With r²SCAN, we obtain for cubic Cu3Bi intermetallic (space group Pm-3m) a 3d orbital population per Cu atom (occupied states) of 9.8, a copper 3d band centre (filled states only, Fermi level at zero) of -3.12 eV, a 6s orbital population per Bi atom (occupied states) of 1.8, a bismuth 6s band centre (filled states only, Fermi level at zero) of -11.46 eV, a 6p orbital population per Bi atom (occupied states) of 3.9 and a bismuth 6p band centre (filled states only, Fermi level at zero) of -4.18 eV.
Calculations on triclinic RbAsClF3 (space group P-1) with r²SCAN yield a 3p orbital population per Cl atom (occupied states) of 5.6, a Cl 3p-band center vs. VBM (occupied states) of -0.67 eV, a 2p orbital population per F atom (occupied states) of 5.6 and a F 2p-band center vs. VBM (occupied states) of -4.25 eV.